Within r2SCAN meta-GGA, Cu2Sc2O5 in Pna21 is found to have a mean Bader basin volume (Cu) of 10.3 Å³, a mean Bader basin volume (Sc) of 8.5 Å³ and a mean Bader basin volume (O) of 12.7 Å³.
Tm3Mg2Al2 in Cmmm was studied in r2SCAN meta-GGA, where its volume equals 23.8 Å³ per atom.
C7H4CuN4O3 in #2 was studied in r2SCAN+rVV10, where its nearest neighbours (O–H) equals 0.98 Å, its nearest neighbours (C–N) equals 1.16 Å, its nearest neighbours (C–O) equals 1.27 Å, its nearest neighbours (C–C) equals 1.39 Å and its nearest neighbours (Cu–N) equals 1.92 Å.
PtMo2Ta3 in #123 was studied in r2SCAN meta-GGA, where its resistivity times mean free path along worst axis equals 12.5 ×10⁻¹⁶ Ω m².
Within r2SCAN+rVV10, Pb2Tl2KBr7 in #44 is found to have a band centre from the valence band top (filled shells, Pb 6s) of -6.84 eV, an electrons per atom (filled shells, Pb 6p) of 1.4, an electrons per atom (filled shells, Br 4p) of 5.4 and a band centre from the valence band top (filled shells, Br 4p) of -1.93 eV.
Within r2SCAN+U+rVV10, CoSb2S2O4F12 in P-1 is found to have an electron mass (at 42° from the normal to the ab plane) of 3.8 m_e, an electron mass (at 31° from the normal to the bc plane) of 13 m_e and an electron mass (at 26° from b) of 17 m_e.
Within r2SCAN meta-GGA, Rh8Bi8O27 in #160 is found to have a formation energy of -1.12 eV per atom.
Within r2SCAN+rVV10, CdAgCl4 in #14 is found to have a mean electron effective mass of 11.00 electron masses.
RbGdF4 in P4/mmm was studied in r2SCAN shifted to the HSE06 gap, where its onset of direct absorption at 1 per μm equals 8.82 eV, its theoretical onset above band gap equals 0.64 eV, its onset of direct absorption at 10 per μm equals 9.20 eV, its direct absorption at 589 nm equals 0.00 per μm and its efficiency of an ideal solar cell 0.5 μm thick by direct absorption equals 0.0 %.
GaZn3Rh4 in #123 was studied in r2SCAN meta-GGA, where its shear modulus equals 91.7 GPa, its Young's modulus equals 239 GPa, its Poisson ratio equals 0.30, its density equals 10.6 g/cm³, its hydrostatic bulk modulus equals 202 GPa and its universal anisotropy index equals 0.33.
Pt3Co3V2 in #47 was studied in r2SCAN meta-GGA, where its net magnetic moment equals 0.10 μB per atom.
YSr4S5 in #87 was studied in r2SCAN+rVV10, where its colour CIELAB (L*) equals 34, its colour CIELAB (a*) equals -4, its colour CIELAB (b*) equals -12 and its colour CIELAB (C*) equals 13.